CdZnAs4 (space group Cc), (010) surface; r2SCAN; surface energy: 0.68 J/m²
chalcopyrite BeSiN2, temperature: 300, grain: 20; Boltzmann equation in r2SCAN; mean lattice thermal conductivity at 300 K by the Boltzmann equation in r2SCAN: 179.40 W/(m K); lattice thermal conductivity in its worst direction at 300 K by the Boltzmann equation in r2SCAN: 166.58 W/(m K); ratio of the best direction's lattice thermal conductivity to the worst's at 300 K by the Boltzmann equation in r2SCAN: 1.23; mean width of the phonons, as a share of their frequency, at 300 K by the Boltzmann equation in r2SCAN: 0.10 %; share of the lattice thermal conductivity that is tunnelling between modes at 300 K by the Boltzmann equation in r2SCAN: 0.00 %; mean lattice thermal conductivity in r2SCAN at 300 K in grains of 20 nm: 26.7 W/(m K)
Ba4CaTiNb2O12 (space group R3m); r2SCAN; shear modulus: 71 GPa; Young's modulus: 181 GPa
HgK2SiO4 (space group I-4, #82); HSE06; least vertical distance from the electrons' band to the next, near its edge, in HSE06: 3.94 eV
W3Nb2Ti2Si4N13 (space group P3m1, #156), wavelength: 555, thickness: 200; PBEsol; contrast of the reflectance between polarisations at 555 nm: 1 points
GaNi2O4(100) surface (space group Pmma, #51); r2SCAN; surface energy: 1.49 J/m²
K2Ge2O5 (space group Pbcn, #60), non-spin-polarized; r2SCAN+U+rVV10; volume: 17.4 Å³ per atom
WTaSe (space group P4/nmm, #129); r2SCAN, for the best-conducting or the mean polarisation (remark: above a zero of ε1 at 2.38 eV that is too damped to count); energy of the lowest plasmon for the best-conducting or the mean polarisation: 23.04 eV
InTlSe2 (space group R3m, #160); HSE06+D3; magnetic moment: 0.00 μB per atom
In4HgP4S (space group R3m, #160); r2SCAN+rVV10; density: 5.31 g/cm³; energy above competing phases: 26 meV/atom; cohesive energy: 3.20 eV/atom
TiZrCaN3 (space group P3m1, #156); r2SCAN+rVV10; shear modulus: 152 GPa; Young's modulus: 367 GPa
Ce2AuP2O (space group P-1); r2SCAN; formation energy: -1.90 eV per atom
CuBe2BS4 (space group Pmn21); r2SCAN (remark: without LO-TO splitting); highest zone-center phonon: 685 cm⁻¹
chalcopyrite ZnGeN2, temperature: 300, bands: hse06, carriers: holes, doping: 19; r2SCAN's bands fitted to HSE06's (with spin-orbit coupling); band gap of the bands used, in HSE06 with spin-orbit coupling: 3.00 eV
ZnAs2Cl2(0001) surface (space group P-3m1, #164); r2SCAN+rVV10; surface energy: 0.12 J/m²
CdZnSb2 (space group Pca21), temperature: 600, bands: hse06, carriers: holes, doping: 19; perturbation theory (r2SCAN); electronic permittivity, as AMSET was given it: 21.5